Computed values

At the DFT-PBEsol level, the (1 1 0) face of Rh3NiGa2 (space group P4/mmm) (8.4 Å film) shows a work function of 4.87 eV. At the HSEsol level, LaFeCoB2 (space group I-4m2) shows a computed bandgap of 0.00 eV. At the TM level, UWN4 (space group P4/mmm) shows a cell volume per atom of 10.9 Å^3/atom. According to optB88-vdW, Cu4Zn2Si2S6TeSe (space group Pm) (remark: doubtful: it includes the strain energy of another functional's geometry) has a ΔH_mix relative to Cu2ZnSiS3Te (Cc) and Cu2ZnSiS3Se (Cc) of 0.014 meV atom⁻¹. According to MACE-MPA-0 (machine-learned potential), NbRuAu (space group Cmcm) (remark: without LO-TO splitting) has a highest optical phonon frequency at Γ of 189 1/cm. According to WC, the (11-20) face of SrCaNi3 (space group P3m1) (6.0 Å film) has a work function of 2.41 eV. According to r2SCAN+SOC, the (0 1 0) face of Pd2B (space group Pnnm) (10.2 Å film) has a density of states within about 0.2 eV of the Fermi energy of 0.274 states/eV per atom. According to HSE03, a (10-10)-oriented slab of MgIn2As2 (about 10 Å thick (on the ordered crystal's own axes), with Al for the outermost In) has a work function of 4.84 eV. At the HSE12s level, the (11-20) face of AuCrTe2 (space group R-3m) (9.9 Å film) shows a computed bandgap of 0.00 eV. According to DFT-HSE06, Sc5NiAg4 (space group P4/mmm) has a computed bandgap of 0.00 eV. At the DFT (LDA) level, δ′-niobium mononitride (space group P6_3/mmc) shows a density of states within about 0.4 eV of the Fermi energy of 0.221 states/eV per atom. At the SCAN+rVV10 level, a V_Cd^0 center in PbCdSe2 (space group R3m) (28-atom cell, from the pure elements) (remark: doubtful) shows a defect formation enthalpy ΔH_f of 2.96 eV. According to DFT-PBEsol, a Bi_Pt center in SnPtS3Se (space group C2/m) (1 in 8) has a substitution energy of 1.10 eV. At the DFT-HSE06 level, a Ti_Bi center in Cu2BiInSe4 (space group I-42m) (1 in 4) shows a substitution energy of -2.45 eV. According to PET-OMat-S (machine-learned potential), the (10-10) surface of Fe3Al (space group P63/mmc) (8.8 Å film) has a surface formation energy of 1.94 J/m². At the SG4 level, the (1 0 0) face of TiTa (space group P4/nmm) (4.9 Å film) shows a work function of 3.52 eV. According to MEAM (force field), FeCo4Ni7 (space group P-1) has a lowest q = 0 optical phonon frequency ν_opt (minus sign if imaginary) of 137.0 1/cm. According to DFT-r2SCAN, a Pt_Si center in hexagonal pentaniobium trisilicide (8.33% Pt) has a density of states within about 0.4 eV of the Fermi energy of 0.641 states/eV per atom. At the SG4 level, the (1 1 0) face of MgHfNiCu (space group F-43m) (4.4 Å film) shows a work function of 3.74 eV. According to DFT-r2SCAN, the (1 1 0) face of Al2CO (aluminium monoxycarbide) (space group I-42d) (7.8 Å film) has a CBM depth below vacuum of 3.61 eV. According to DFT-HSE06, the (1 0 1) face of Ti4Mo (space group I4/m) (8.7 Å film) (remark: doubtful: it includes the strain energy of another functional's geometry) has a surface formation energy of 2.28 J/m². According to DFT-PBEsol, a Cd_Zn center in Cu4ZnAl (space group C2/m) (1 in 6) has a substitution energy of 0.68 eV. According to DFT-PBEsol, Hf5MoSi4 (space group P4/m) has a cell volume per atom of 16.9 Å^3/atom. According to DFT-r2SCAN, TiZn (space group P4/mmm) has a lattice parameter a of 2.851 Å and a c lattice constant of 3.740 Å.